Simulation summary

We ran r2SCAN on V_O near the Al2O3/InP(001) interface (In-terminated InP) (5.8 Å into the amorphous Al2O3 from interface 2, the lower cation-terminated (001) face of InP against Al2O3, at a site bonded to 3 Al) (remark: one site in one model; a nearby site is lower; a lower state of another sort isn't counted; not converged with the cell's size; a lower structure may be missing; the same calculation in HSE06 missed its lab check) and found that its transition level above valence band of InP (+2/+1) is 0.53 eV.